First-principles data

We ran r²SCAN on tetragonal LaSc2Cu intermetallic [No. 99] and found that its lowest optical phonon at the zone centre (negative if imaginary) is 74.70 cm⁻¹.
We ran HSE on L21 Co2MnSb (at 3 GPa) (remark: without LO-TO splitting) and found that its highest zone-center phonon frequency is 246 cm⁻¹.